| crystal | system | functional | remark | quadrupole coupling C_Q of ¹⁷O [MHz] |
|---|---|---|---|---|
| low-density a-InGaZnO4 (ρ = 5.24 g/cm³) | O atom (bonded to 2 In, 1 Ga and 1 Zn; 3.90 Å from the defect) at an O vacancy holding one H (charge -1; as H on metal; the missing O was bonded to 1 In, 1 Ga and 1 Zn; nearest metals Zn at 1.5 Å, Ga at 1.9 Å, In at 2.2 Å, Zn at 2.7 Å and In at 3.1 Å) | HSE06 on r2SCAN geometries | such values missed their lab check; a learned potential made the glass; metals trap two of the electrons, and in HSE06 such forms are almost never as stable as charge +1 | 1.93 |